Computed values

## V5Mo6Mn [Immm, No. 71]
r²SCAN results
worst-axis resistivity scaling figure of merit ρ0 × λ: 9.67 ×10⁻¹⁶ Ω m²
transport spin polarization: -20 %

## CaRuRhB2 [I-4m2, No. 119]
r²SCAN results
worst-axis resistivity scaling figure of merit ρ0 × λ: 36.7 ×10⁻¹⁶ Ω m²

## Rh2IrAl8 [Cm, No. 8]
r²SCAN results
worst-axis resistivity scaling figure of merit ρ0 × λ: 31.5 ×10⁻¹⁶ Ω m²

## YNi3Rh2 [Cmmm]
r²SCAN results
worst-axis resistivity scaling figure of merit ρ0 × λ: 11.4 ×10⁻¹⁶ Ω m²